DFT results

Co(acac)3 adsorbed on Co/Si-terminated CoSi(100) precovered with 3.8 I per nm², 1.56 nm² cell, acac: acetylacetonate / rev-vdW-DF2 (remark: the search may have missed a lower arrangement of the layer) / minimum bond length from adsorbed-species carbon to surface cobalt 2.04 angstrom / minimum bond length from adsorbed-species oxygen to surface silicon 1.79 angstrom / minimum bond length from adsorbed-species oxygen to surface cobalt 2.05 angstrom / maximum C-C bond length within the adsorbate 1.51 angstrom / longest Co-O bond length in the adsorbate 1.97 angstrom / longest C-O bond length in the adsorbate 1.45 angstrom